Calculated properties

monoclinic WO$_2$ | r2SCAN | theoretical band gap E$_g$: 0.00 eV
CaPdF$_4$ [I4/mcm, tetragonal] | HSE06 | theoretical band gap E$_g$: 3.49 eV
ScBrCl [P6$_3$mc, hexagonal] | HSE06 | theoretical band gap E$_g$: 0.82 eV
BaY2Te4 [C2/m] | HSE06 | theoretical band gap E$_g$: 1.59 eV
HgReCl$_6$ [P3$_1$12, trigonal] | HSE06 | theoretical band gap E$_g$: 2.54 eV
FeCoAl$_2$ [Fm-3m, cubic], spin polarization neglected | r2SCAN | theoretical band gap E$_g$: 0.00 eV
LiBe4N3 [Cmcm] | HSE06 | theoretical band gap E$_g$: 4.89 eV
Cu$_3$PdSbSe$_5$ [P3m1, trigonal] | r²SCAN+rVV10 | theoretical band gap E$_g$: 0.00 eV
CaSc$_2$O$_4$ [Pnma, orthorhombic] | HSE06 | theoretical band gap E$_g$: 5.25 eV
calcite-type SrCO$_3$ | HSE06 | theoretical band gap E$_g$: 6.56 eV
HfTe$_2$O$_5$F$_2$ [Cmme, orthorhombic] | HSE06+D3 | theoretical band gap E$_g$: 4.94 eV
Ga$_4$Sb$_2$O$_9$ [Pbam, orthorhombic] | HSE06 | theoretical band gap E$_g$: 4.05 eV